DFT results

SrHCl(001)/SrTiO₃(100); r2SCAN+rVV10; work of interfacial separation 0.631 J m⁻²; d_min (film–substrate) 2.65 Å; interfacial dipole shift -0.654 eV
La₂O₂Se(0001)/Ta₃N₅(023); r2SCAN+rVV10; work of interfacial separation 1.28 J m⁻²; d_min (film–substrate) 2.03 Å; interfacial dipole shift -1.99 eV
NbSe₂(0001)/CoSi(111), lattice match 4; r2SCAN+rVV10; work of interfacial separation 1.58 J m⁻²; d_min (film–substrate) 2.29 Å; contact potential difference 0.828 eV
Ni₃Sn₄(20-1)/HfSiO₄(100); r2SCAN+rVV10 (remark: this method failed a lab check: work of separation); work of interfacial separation 0.608 J m⁻²
PrMg(111)/Rh(111); r2SCAN+rVV10; work of interfacial separation 3.68 J m⁻²; d_min (film–substrate) 2.71 Å; contact potential difference -2.83 eV
Hf(0001)/cubic La(111); r2SCAN+rVV10; work of interfacial separation 2.59 J m⁻²; d_min (film–substrate) 3.13 Å; contact potential difference 1.20 eV
P21/m MoTe2(001) on I4/mmm WSi2(101); r2SCAN+rVV10; work of interfacial separation 0.642 J m⁻²; d_min (film–substrate) 2.57 Å; contact potential difference -0.452 eV
KLaTe₂(11-20)/Si(100); r2SCAN+rVV10; work of interfacial separation 0.954 J m⁻²; d_min (film–substrate) 2.58 Å; interfacial dipole shift -1.79 eV